First-principles data

compound	symmetry	method	net magnetic moment [μB per atom]
trigonal MgMnP2O6	P312	r2SCAN+U	0.00